{"formula": "Bi(OH)F2", "sg": "P2_12_12_1", "xc": "r2SCAN+rVV10", "density [g/cm³]": 7.44, "energy above competing phases [meV/atom]": 25, "cohesive energy [eV/atom]": 3.87}
{"formula": "ordered NbBr2.5Cl1.5", "sg": "Cc", "xc": "r2SCAN+D4", "density [g/cm³]": 4.17, "energy above competing phases [meV/atom]": 53}
{"formula": "La3(CN2)4Br", "sg": "P21/m", "xc": "r2SCAN+rVV10", "density [g/cm³]": 4.42, "energy above competing phases [meV/atom]": -1, "cohesive energy [eV/atom]": 6.29}
{"formula": "CaMoO3", "sg": "P2_1/c", "measured": "CaMoO3 (perovskite type, Pnma): density = 5.171 g/cm³ (X-ray cell volume)", "xc": "r2SCAN+U", "density [g/cm³]": 5.09, "energy above competing phases [meV/atom]": -19}
{"formula": "Tm6In2B", "sg": "Fm-3m", "xc": "r2SCAN", "density [g/cm³]": 9.07, "energy above competing phases [meV/atom]": -24, "states at Fermi level [per eV per atom]": 0.52}
{"formula": "Cs2YScO4", "sg": "Cmc21", "xc": "PBE", "density [g/cm³]": 3.89, "energy above competing phases [meV/atom]": 56, "cohesive energy [eV/atom]": 5.37}
{"formula": "Mg2NiCu3", "sg": "R-3m", "xc": "r2SCAN", "density [g/cm³]": 6.02, "energy above competing phases [meV/atom]": -2, "cohesive energy [eV/atom]": 3.43, "states at Fermi level [per eV per atom]": 0.33}
{"formula": "MnMoN2", "sg": "P6_3/mmc", "xc": "r2SCAN", "density [g/cm³]": 7.44, "energy above competing phases [meV/atom]": -54, "cohesive energy [eV/atom]": 5.25}
{"formula": "Ta7HgS2", "sg": "P4/mmm", "xc": "r2SCAN+rVV10", "density [g/cm³]": 13.69, "energy above competing phases [meV/atom]": 39, "cohesive energy [eV/atom]": 6.94, "states at Fermi level [per eV per atom]": 0.58}
{"formula": "MgHf3Os2Cu", "sg": "I4mm", "xc": "r2SCAN", "density [g/cm³]": 13.30, "energy above competing phases [meV/atom]": 87, "cohesive energy [eV/atom]": 6.26, "states at Fermi level [per eV per atom]": 0.53}
{"formula": "LiCdPS4", "sg": "I-4", "xc": "r2SCAN+rVV10", "density [g/cm³]": 2.87, "cohesive energy [eV/atom]": 3.43}
{"formula": "Hf3Ir5B2", "sg": "P4/mbm", "xc": "PBE", "density [g/cm³]": 17.23, "energy above competing phases [meV/atom]": 89, "cohesive energy [eV/atom]": 7.65, "states at Fermi level [per eV per atom]": 0.30}
{"formula": "hematite (iron sesquioxide)", "measured": "density = 5.3 g/cm³ (haematite (α)), cohesive energy = 5.04 eV per atom (heats of formation)", "xc": "PBE", "density [g/cm³]": 5.28, "energy above competing phases [meV/atom]": -22, "cohesive energy [eV/atom]": 5.12}
{"formula": "W2Re2C3", "sg": "R-3m", "xc": "r2SCAN", "density [g/cm³]": 16.97, "energy above competing phases [meV/atom]": 78, "cohesive energy [eV/atom]": 7.75, "states at Fermi level [per eV per atom]": 0.30}
{"formula": "CuCo3Ru4O12", "sg": "Im-3", "xc": "PBE+U", "density [g/cm³]": 6.64, "states at Fermi level [per eV per atom]": 0.35}
{"formula": "W2KrTe4", "sg": "P-3m1", "xc": "r2SCAN", "density [g/cm³]": 7.68, "energy above competing phases [meV/atom]": 45, "cohesive energy [eV/atom]": 3.64}
{"formula": "KBaTl4", "sg": "P-6m2", "xc": "r2SCAN", "density [g/cm³]": 8.07, "cohesive energy [eV/atom]": 2.19, "states at Fermi level [per eV per atom]": 0.61}
{"formula": "RhThI", "sg": "P4/nmm", "xc": "r2SCAN+rVV10", "density [g/cm³]": 8.89, "energy above competing phases [meV/atom]": 88, "cohesive energy [eV/atom]": 5.58, "states at Fermi level [per eV per atom]": 0.48}
{"formula": "BaZn2Sb2", "sg": "Pnma", "xc": "r2SCAN+rVV10", "density [g/cm³]": 6.20, "energy above competing phases [meV/atom]": -58, "cohesive energy [eV/atom]": 2.90}
{"formula": "Cd(OH)F·H2O", "sg": "Cm", "xc": "r2SCAN+D4", "density [g/cm³]": 3.97, "energy above competing phases [meV/atom]": 45}
{"formula": "KLaCrRuO6", "sg": "F-43m", "xc": "r2SCAN", "density [g/cm³]": 6.09, "energy above competing phases [meV/atom]": 56, "cohesive energy [eV/atom]": 5.44}
{"formula": "PrPd2As2", "sg": "I4/mmm", "xc": "r2SCAN", "density [g/cm³]": 8.70, "energy above competing phases [meV/atom]": 26, "states at Fermi level [per eV per atom]": 0.28}
{"formula": "NH4I7", "sg": "R3m", "case": "NSP calculation", "xc": "r2SCAN", "density [g/cm³]": 3.45, "cohesive energy [eV/atom]": 2.15}
{"formula": "VNi6Ga", "sg": "P4/mmm", "xc": "r2SCAN", "density [g/cm³]": 8.98, "energy above competing phases [meV/atom]": -11, "cohesive energy [eV/atom]": 4.71, "states at Fermi level [per eV per atom]": 0.19}
{"formula": "LuMnPO", "sg": "P4/nmm", "xc": "r2SCAN", "density [g/cm³]": 7.44, "energy above competing phases [meV/atom]": -4, "cohesive energy [eV/atom]": 5.59}
{"formula": "GdPt2", "sg": "Fd-3m", "xc": "PBE", "density [g/cm³]": 15.77, "energy above competing phases [meV/atom]": -44, "cohesive energy [eV/atom]": 6.01, "states at Fermi level [per eV per atom]": 0.49}
{"formula": "MnHfTe3", "sg": "R-3", "xc": "r2SCAN+rVV10", "density [g/cm³]": 7.14, "energy above competing phases [meV/atom]": 66, "cohesive energy [eV/atom]": 4.28}
{"formula": "NaInSn2", "sg": "P212121", "xc": "r2SCAN", "density [g/cm³]": 5.19, "energy above competing phases [meV/atom]": 3, "cohesive energy [eV/atom]": 2.70}
{"formula": "KMo2F7", "sg": "C2", "xc": "r2SCAN+U", "density [g/cm³]": 3.79, "energy above competing phases [meV/atom]": 88}
{"formula": "U6C5As3", "sg": "C2/m", "xc": "r2SCAN", "density [g/cm³]": 11.04, "energy above competing phases [meV/atom]": 47, "cohesive energy [eV/atom]": 6.30, "states at Fermi level [per eV per atom]": 0.77}
{"formula": "ScHf2B2O", "sg": "Cmmm", "xc": "PBE", "density [g/cm³]": 9.65, "energy above competing phases [meV/atom]": 80, "cohesive energy [eV/atom]": 6.84, "states at Fermi level [per eV per atom]": 0.22}
{"formula": "Gd2Lu3P4", "sg": "R-3m", "xc": "r2SCAN+rVV10", "density [g/cm³]": 7.59, "cohesive energy [eV/atom]": 5.64, "states at Fermi level [per eV per atom]": 0.305}